Calculated properties

Task: estimate the r2SCAN+rVV10 result for a Cl atom (bonded to 3 Ru of the surface) of reacted WOCl4 (split into Cl3OW (on O and Ru) and Cl (on Ru)) on Ru(0001) slab with an ordered (2×2) overlayer of O adatoms in threefold hcp positions (¼ monolayer) (surface coverage 0.99 nm⁻²) (remark: other products may be lower).
Answer: shortest bond length Cl-Ru (to the surface) 2.46 Å, longest bond length Cl-Ru (to the surface) 2.51 Å and height above the adsorbate-free surface's top heavy atom 0.8 Å